Computed values

CePtZn (space group Pnma), (001)-oriented surface, thickness t = 7.9 Å by GGA-PBEsol → avg. NN distance rNN 2.670 angstrom, vertical distance between the film's topmost and bottommost nuclei 6.821 angstrom, minimum distance between any two atoms 2.547 angstrom
BaAuIn2Si (space group I4mm), (100)-oriented surface, thickness t = 4.6 Å by r²SCAN → avg. NN distance rNN 2.772 angstrom, vertical distance between the film's topmost and bottommost nuclei 2.838 angstrom, minimum distance between any two atoms 2.471 angstrom
CaLaCuGa (space group F-43m), (110)-oriented surface, thickness t = 7.7 Å by r²SCAN → avg. NN distance rNN 3.041 angstrom, vertical distance between the film's topmost and bottommost nuclei 5.323 angstrom, minimum distance between any two atoms 2.861 angstrom
Ti2Ni3Si4 (space group Cmce), (110)-oriented surface, thickness t = 9.4 Å by r²SCAN → avg. NN distance rNN 2.329 angstrom, vertical distance between the film's topmost and bottommost nuclei 8.803 angstrom, minimum distance between any two atoms 2.199 angstrom
MnIr2Al4, (0001) film, about 13 Å thick (on the ordered crystal's own axes), with Ga for the outermost Al by GGA-PBEsol → avg. NN distance rNN 2.508 angstrom, thickness excluding van der Waals radii 11.75 angstrom, first-neighbor distance from a substitutional site to the film's host atoms 2.579 angstrom
LiBaP (space group P6_3/mmc), (11-20)-oriented surface, thickness t = 4.5 Å by HSE → avg. NN distance rNN 2.611 angstrom, vertical distance between the film's topmost and bottommost nuclei 2.455 angstrom, minimum distance between any two atoms 2.329 angstrom
IrNi2Sb6 (space group P-31m), (10-11)-oriented surface, thickness t = 11.3 Å by r²SCAN → avg. NN distance rNN 2.532 angstrom, vertical distance between the film's topmost and bottommost nuclei 10.33 angstrom, minimum distance between any two atoms 2.435 angstrom
Au3Cu (space group R-3m), (11-20)-oriented surface, thickness t = 4.3 Å by r²SCAN → avg. NN distance rNN 2.661 angstrom, vertical distance between the film's topmost and bottommost nuclei 2.830 angstrom, minimum distance between any two atoms 2.417 angstrom
Li3SbNi2O6 (space group C2/m), (010)-oriented surface, thickness t = 13.4 Å by HSE → avg. NN distance rNN 2.002 angstrom, vertical distance between the film's topmost and bottommost nuclei 11.68 angstrom, minimum distance between any two atoms 1.938 angstrom
MgIn2 (space group P-62m), (10-10) surface, 19.4 Å film by r²SCAN → avg. NN distance rNN 3.090 angstrom, vertical distance between the film's topmost and bottommost nuclei 18.17 angstrom, minimum distance between any two atoms 3.008 angstrom
V8Mo3 (space group C2/m), (001)-oriented surface, thickness t = 11.3 Å by r²SCAN → avg. NN distance rNN 2.473 angstrom, vertical distance between the film's topmost and bottommost nuclei 10.23 angstrom, minimum distance between any two atoms 2.324 angstrom
LuSeO3F (space group P2_1/m), (010)-oriented surface, thickness t = 10.3 Å by HSE → avg. NN distance rNN 1.848 angstrom, vertical distance between the film's topmost and bottommost nuclei 9.348 angstrom, minimum distance between any two atoms 1.651 angstrom
BaGeP2 (space group I-42d), (110)-oriented surface, thickness t = 10.2 Å by HSE → avg. NN distance rNN 2.488 angstrom, vertical distance between the film's topmost and bottommost nuclei 8.943 angstrom, minimum distance between any two atoms 2.172 angstrom
PtSn2V2Se10 (space group Cm), two-dimensional (2D) nanosheet, 2-layer by r²SCAN+rVV10 (remark: not the ground state) → avg. NN distance rNN 2.542 angstrom, thickness excluding van der Waals radii 9.166 angstrom, avg. interlayer spacing 5.990 angstrom
Ag4Al3 (space group R-3m), (11-20) surface, 7.2 Å film by r²SCAN → avg. NN distance rNN 2.732 angstrom, vertical distance between the film's topmost and bottommost nuclei 5.745 angstrom, minimum distance between any two atoms 2.670 angstrom
WRh2 (space group I4_1/amd), (001)-oriented surface, thickness t = 11.5 Å by r²SCAN → avg. NN distance rNN 2.619 angstrom, vertical distance between the film's topmost and bottommost nuclei 9.554 angstrom, minimum distance between any two atoms 2.564 angstrom